Simulation summary

gas-phase dissociative electron attachment e⁻ + InEt2Cl → InEt2 + Cl⁻ by CCSD(T)//ωB97X-D3(BJ) (remark: not checked against measurements) → thermochemical threshold energy at 0 K 0.82 eV
vacancy of Se in free-standing monolayer PdSe2 (pentagonal) by rev-vdW-DF2 (remark: such values missed their lab check) → transition level above valence band (-1/-2) 1.94 eV, transition level below conduction band (-1/-2) -0.55 eV, transition level relative to the vacuum level (-1/-2) -3.65 eV